B3LYP-D4/C-PCM predicts that the transition state for anionic OH⁻ cleavage of the Sn-O bond in the SnO2 model cluster Sn(OH)F2-OSn(OH)3, in aqueous solution (3 further explicit waters, etchant at 1 mol/L, hydrolysis; at this point: Sn-O breaks) has a Sn(central)–O(leaving) bond length of 3.133 Å and an absolute value of the imaginary frequency of 58 cm^-1.